- CH3OH* → CH3O* + H* step on an Ru(10-15) slab with 1.2 chd per nm² already adsorbed, 1.69 nm² cell, chd: 1,3-cyclohexadiene: rev-vdW-DF2 (remark: this method missed its lab check on clean surfaces' barriers; any barrier to entering the layer is left out) transition-state level on the energy profile, with the gas-phase reactant as zero -0.26 eV
- low-density amorphous structure of InGaZnO4 at 4.75 grams per cubic centimetre, O atom (neighbours Ga at 1.82 Å (which has 4 O), Zn at 1.86 Å (3 O), Zn at 1.88 Å (3 O); 3.32 Å from the defect) at an O vacancy (charge 0; the missing O was bonded to 1 In, 1 Ga and 1 Zn; nearest metals In at 1.7 Å, Ga at 1.7 Å, Zn at 2.4 Å, Ga at 3.0 Å and Zn at 3.7 Å): r²SCAN with a full core hole (remark: such values missed their lab check; a learned potential made the glass) O K-edge XAS onset shift vs. the same atom in the defect-free structure -0.02 eV, shift in the center of gravity of the O K-edge absorption relative to the same atom without the defect 0.13 eV
- H-terminated Si(111) (apart from the reaction site), gain peak (mostly the scissor of BH2 bonded to Si) in the infrared difference spectrum (after less before, reacting groups only, field normal to the surface, 20 cm-1 line width) of the step BH3(g) → BH2* + H* (at two neighbouring top atoms (bare Si and bare Si)), simulation cell of 1.2 nm²: r²SCAN+rVV10 (remark: not checked against measurements; the product may have lower forms) height-matched single-line IR intensity gained per simulation cell 9.6 km/mol
- amorphous mixed oxide of indium, gallium and zinc in the atomic proportions 2:1:1, Ga atom (bonded to 5 O; 3.87 Å from the defect) at interstitial H (charge -1; as a hydroxyl; nearest metals Zn at 2.4 Å, Zn at 2.4 Å, Ga at 2.8 Å, In at 2.9 Å and Ga at 3.0 Å): DFT (r2SCAN) (remark: such values missed their lab check; a learned potential made the glass; it may ionize in a larger cell; metals trap two of the electrons, and in HSE06 such forms are almost never as stable as charge +1) C_Q (e²qQ/h) of ⁷¹Ga 22.0 MHz, asymmetry ηQ of the quadrupole coupling tensor 0.29
- aqueous-phase [Y(C10H12N2O8)(H2O)2]−, dodecahedral, singlet, ligand bound by 2 amine N and 4 carboxyl O; ligand, in any protonation state: ethylenediaminetetraacetate: ωB97M-V/SMD//B3LYP-D4 with 12 explicit outer waters net IAO charge on the outer-sphere waters -0.29 e
- amorphous mixed oxide of indium, gallium and zinc in the atomic proportions 1:2:1, O atom (neighbours Ga at 1.85 Å (which has 4 O), Ga at 1.92 Å (5 O), In at 2.06 Å (4 O)), quenched sample no. 6, free of defects, convolved with a 1 eV broadening function, energies calibrated on the observed peak of ZnO: r²SCAN with half a core hole (remark: not checked against measurements; a learned potential made the glass) O K-edge XAS peak cross-section (1st of 4 peaks) 1.01 Mb, σ_peak (O K-edge, 2nd of 4 peaks) 1.28 Mb, peak absorption cross section σ_peak at the oxygen K edge (3rd peak out of 4) 0.68 Mb, O K-edge NEXAFS peak height (absolute cross section, 4th of 4 peaks) 0.47 Mb
- bare 4H-SiC(11-20), etch step ClF3(g) → ClF (near the surface, with no covalent bond to it) + 2 F (each on 1 Si) (ClF3 breaking its Cl-F bond), cell area 1.07 nm²: rev-vdW-DF2//r²SCAN+rVV10 (remark: not checked against measurements; its electronic state is in doubt) reaction energy from the separated reactants to the product -6.84 eV
- amorphous Ga-Zn mixed oxide with a molar Ga-to-Zn ratio of 1:2, O atom (bonded to 1 Ga and 2 Zn; 3.94 Å from the defect) at interstitial H (charge -1; as a hydroxyl; nearest metals Ga at 2.3 Å, Ga at 2.5 Å, Ga at 2.5 Å, Zn at 3.0 Å and Zn at 3.5 Å): DFT (r2SCAN) (remark: not checked against measurements; a learned potential made the glass; metals trap two of the electrons, and in HSE06 such forms are almost never as stable as charge +1; without the cell's charged background, about 0.2 eV higher per unit of positive charge; with the core hole its sign may differ) initial-state chemical shift of the O 1s binding energy from its mean in the defect-free film -0.50 eV, initial-state O 1s core-level binding energy shift relative to the same atom in the defect-free structure 0.10 eV
- TiAlN2 (I4_1/amd), Os atom occupying a Ti lattice site (OsTi), ordered alloy: DFT (r2SCAN) net Bader charge of osmium 1.09 e, atomic magnetic moment of osmium 0 μ_B, Ω_rel 0.5 Å^3, shortest Os-N interatomic distance 2.12 angstrom
- Al2SbAs (P-4m2), K on Al's site, an ordered alloy: hybrid DFT (HSE06) (remark: spin-orbit coupling matters here, and is left out) (-/2-) charge transition level above the VBM 0.88 eV, (-/2-) charge transition level below the CBM 0.47 eV
- hydroxylated hexagonal La2O3(0001), with 10.0 OH per nm², band of the antisymmetric deformation of CH3 bonded to Si (6 modes per cell) at the reacting site after the step O-H* + SiMe3(NMe2) → O-SiMe3* + HNMe2, 1.2 nm² cell: r²SCAN+rVV10 (remark: such values missed their lab check in r2SCAN+rVV10; one of several forms of this termination; the product may have lower forms) harmonic vibrational frequency of the band's lowest mode 1430 cm⁻¹, harmonic vibrational frequency of the band's highest mode 1456 cm⁻¹
- monoclinic gallium(III) oxide, Ca–vacancy defect pair (CaGa–VGa), Ga sites: CN = 4 to O, d_avg = 1.84 Å, and CN = 4 to O, d_avg = 1.84 Å, M = 4 μB (q = +2), 3 μB (q = +1), metastable at q = +1: DD-r²SCAN (remark: it has rearranged away from the named sites; one charge is never the lowest (negative U); the same atoms are lower as another defect; the spin is unsure; such values missed their lab check) Franck–Condon energy EFC in final charge state +2, from the ground-state geometry of initial charge state +1 1.37 eV, HR factor, q = +2, starting at the q = +1 geometry 34, effective mode energy in charge state +2, one-dimensional +2/+1 configuration coordinate 35 meV, Franck–Condon energy EFC in final charge state +1, from the ground-state geometry of initial charge state +2 1.44 eV, HR factor, q = +1, starting at the q = +2 geometry 33, effective mode energy in charge state +1, one-dimensional +2/+1 configuration coordinate 39 meV
- amorphous mixed oxide of indium, gallium and zinc in the atomic proportions 10:1:1, In atom (bonded to 6 O at 2.07 to 2.48 Å), melt-quench model no. 7, without defects: LAK on r²SCAN geometries (remark: such values missed their lab check, which had only other elements; a learned potential made the glass) C_Q(¹¹⁵In) -314 MHz
- gaseous Sn(SH), name: (sulfanyl)tin: binary-encounter-Bethe (BEB) theory on G0W0 levels//ωB97X-D3(BJ) (remark: not checked against measurements) electron-impact total ionization cross section (TICS) at 50 eV 9.69 Å², electron-impact total ionization cross section (TICS) at 70 eV 9.32 Å², electron-impact total ionization cross section (TICS) at 100 eV 8.36 Å², electron-impact total ionization cross section (TICS) at 200 eV 5.92 Å², electron-impact total ionization cross section (TICS) at 500 eV 3.19 Å², electron-impact total ionization cross section (TICS) at 1000 eV 1.86 Å²
- carbon (C) (Fd-3m), C–C defect pair (C_{i}–C_{i}), charge 0, C1 symmetry, local vibrational mode: the 4th highest of 5 found about its light atoms, mainly a stretch of C-C: DFT (r2SCAN) (remark: the defect has a further local mode, which wasn't calculated) harmonic vibrational frequency shift on substituting ¹³C for both ¹²C atoms of the defect -31.2 cm⁻¹, Δω_harm (¹²C→¹³C, one C at 1.38 Å from defect C) -29.3 cm⁻¹
- Hdmap adsorbed on Al-terminated NiAl(100), Hdmap: 1-dimethylamino-2-propanol: r²SCAN+rVV10//rev-vdW-DF2 (remark: the same calculation in rev-vdW-DF2 missed its lab check) adsorption energy ΔE_ads (exothermic negative) -1.80 eV, ΔEf [CH4(g)/H2O(g)/NH3(g)/H2(g) reference] 3.28 eV